* Hf$_2$BBi (P$\bar{6}$m2): r²SCAN+rVV10 volume 20 Å³ per atom
* GeSiAsH (Pnma): r²SCAN+D4 density 3.75 g/cm³, energy above competing phases 56 meV/atom
* BaHg$_2$O$_2$ (Cmcm): r²SCAN+rVV10 net moment 0.0 μB per atom
* Sc$_3$Zr$_3$OsBi$_2$ (P$\bar{6}$2m): DFT (r2SCAN) density 8.06 g/cm³, energy above competing phases 52 meV/atom, cohesive energy 5.16 eV/atom, states at Fermi level 1.12 per eV per atom
* CsPb$_2$ClF$_4$ (R$\bar{3}$m): r²SCAN+rVV10 net moment 0.0 μB per atom
* Rh$_2$Pd$_2$Be$_3$Al (P4/mmm): DFT (r2SCAN) resistivity at 300 K of a square wire 8 nm wide in r2SCAN 24.5 μΩ cm
* Sr$_3$CaSi$_2$S$_8$ (P1): r²SCAN, of the electrons alone, at long wavelengths refractive index 2.096, birefringence 0.012
* K2LaF5 (P4/mmm): r²SCAN+rVV10 energy of formation -3.7 eV per atom
* Li2UF5 (Cmmm): r²SCAN+U energy of formation -3.6 eV per atom
* inverse perovskite PbNd3N: r²SCAN+rVV10 (remark: 4f moments left out) net moment 0.0 μB per atom
* Rb$_2$HgS$_2$ (Pbam): r²SCAN+rVV10 volume 32 Å³ per atom
* Sm$_3$Ga$_5$SnO$_{14}$ (P3): DFT (r2SCAN) volume 13 Å³ per atom